Computed values

| crystal | symmetry | functional | result |
|---|---|---|---|
| ferroelectric NaNO₂ | - | GLLB-SC | electron effective mass 4.23 m0 |
| V3NbN4 | P4/mmm | GFN1-xTB (tight binding) | average volume per atom 8.0 Å³ per atom |